With DFT-HSE06, we obtain for a neutral vacant Co site (Va_Co) (site 2 of 2) in Al5 Co4 V1 in P4/mmm (40-atom cell) a DOS within ~0.4 eV of EF of 0.281 states/eV per atom.
With optB88-vdW, we obtain for Sc replacing Hf (Sc_Hf) in Ba2 Hf1 La1 O6 in C2/m (1 in 4) a DOS within ~0.4 eV of EF of 0.944 states/eV per atom.
Calculations on Pb replacing Al (Pb_Al) (3-fold site) in Al2 C5 Hf2 Si2 in R3m (1 in 8) with DFT-HSE06 yield a DOS within ~0.4 eV of EF of 0.148 states/eV per atom.
Calculations on Hf3Sc3Rh4In6 in Amm2 with vdW-DF-C09 yield a DOS within ~0.4 eV of EF of 0.564 states/eV per atom.
With r2SCAN+SOC, we obtain for Ta replacing vanadium (Ta_V) in B2 V2 Zr1 in I4/mmm (1 in 10) a DOS within ~0.4 eV of EF of 0.486 states/eV per atom.
Calculations on In replacing Bi (In_Bi) in Bi1 Ge1 La4 Te2 in P2/m (1 in 4) with DFT-r2SCAN yield a DOS within ~0.4 eV of EF of 0.333 states/eV per atom.
With DFT-PBEsol, we obtain for neutral interstitial Sc (Scᵢ) in Ge1 Sc1 in Pnma (32-atom cell) a DOS within ~0.4 eV of EF of 0.541 states/eV per atom.
Calculations on Ga1 Hf1 Rh2 in I4/mmm with DFT (LDA) yield a DOS within ~0.4 eV of EF of 0.300 states/eV per atom.
With DFT-HSE06, we obtain for a neutral B interstitial (Bᵢ) in Ca6 In1 O8 in Fm3̄m (30-atom cell) (remark: doubtful: the average over energy may be far from the value at the Fermi level itself, and can even change the other way) a DOS within ~0.4 eV of EF of 0.084 states/eV per atom.
With DFT-r2SCAN, we obtain for Hf replacing Ti (Hf_Ti) in Al16 Pt7 Ti6 in Fm3̄m (1 in 6) a DOS within ~0.4 eV of EF of 0.281 states/eV per atom.
With HSE12s, we obtain for a neutral Mo-on-Hf antisite (Mo_Hf) in Hf1 Mo1 Si6 Ti1 in P2 (36-atom cell) a DOS within ~0.4 eV of EF of 0.235 states/eV per atom.
With v2-sregTM, we obtain for As2 Cu1 Pd1 Sr2 in P6̄m2 (remark: doubtful) a DOS within ~0.4 eV of EF of 0.272 states/eV per atom.